Computed values

| Compound | Symmetry | Method | Elastic shear modulus [GPa] | Elastic modulus [GPa] | lab value |
|---|---|---|---|---|---|
| NdBCS | Cmce, no. 64 | r2SCAN | 80 | 199 | - |
| CdZnPBr | Pna2$_1$, no. 33 | r2SCAN+rVV10 | 13 | 35 | - |
| RbGd2H2S2 | P63/mmc | r2SCAN | 32 | 80 | - |
| Ba$_2$AgO$_3$ | Immm, no. 71 | r2SCAN+rVV10 | 41 | 107 | - |
| La$_2$O$_2$(CO$_3$) | C2/c, no. 15 | r2SCAN+D4 | 50 | 131 | - |
| U$_4$Zr$_5$C$_9$ | I4/mmm, no. 139 | PBEsol | 106 | 274 | - |
| KBaSiTe$_3$ | C2/m, no. 12 | r2SCAN | 8 | 21 | - |
| CaHf$_2$N$_2$ | R$\bar{3}$m, no. 166 | r2SCAN | 49 | 130 | - |
| cubic CoGe | - | r2SCAN | 84 | 213 | - |
| monoclinic LuNiO$_3$ | - | r2SCAN+U | 92 | 239 | - |
| Na$_2$Nb$_3$O$_6$ | P6$_3$/mcm, no. 193 | r2SCAN | 82 | 203 | - |
| Sn$_2$RuTe$_2$ | P2$_1$, no. 4 | r2SCAN+rVV10 | 41 | 103 | - |
| Zr$_{36}$Cd$_{18}$N$_{19}$ | P3m1, no. 156 | PBEsol | 71 | 182 | - |
| ZrO$_2$ | C2/m, no. 12 | r2SCAN | 48 | 133 | ZrO2 (baddeleyite, P21/c): shear modulus = 97 GPa; ZrO2 (phase not stated): Young's modulus = 210 GPa (approximate) |
| Lu$_2$Al$_2$S$_2$F$_7$ | I4/mmm, no. 139 | r2SCAN | 61 | 154 | - |
| Co8Pt3 | C2/m | r2SCAN | 86 | 227 | - |